| crystal | system | functional | remark | result |
|---|---|---|---|---|
| diamond cubic Si | carbon-chromium pair (C<sub>Si</sub>–Cr<sub>i</sub>), net spin moment: 5 μB for charge +1, 4 μB for charge 0, metastable defect configuration for charge +1 | DFT (r2SCAN) | the pair isn't bound at some charges; such energies were too low in their lab check | vertical PL energy, conduction band electron captured by the defect at q = +1 0.08 eV; vertical photoionisation energy for hole release from charge state +1 0.69 eV |
| m-HfO<sub>2</sub> | silicon-tungsten pair (SiHf–WHf), net spin moment: 1 μB for charge -1, 2 μB for charge -2, metastable defect configuration for charge -2 | DFT (r2SCAN) | may be a broken-symmetry spin state; the host also self-traps holes; such energies were too low in their lab check | vertical luminescence energy for valence-band hole capture, initial defect charge -2 3.33 eV |